First-principles data

Q: What does r²SCAN give for a cobalt substitutional on titanium (Co(Ti)) in anatase titanium dioxide (spin magnetic moments of 4 and 3 μB in charge states -1 and -2, respectively) (remark: a real capture probably passes through an excited state; the host also self-traps holes; such barriers missed their lab check, and real ones can be far lower)?
A: The Marcus capture barrier (hole capture at charge -2) is 0.55 eV.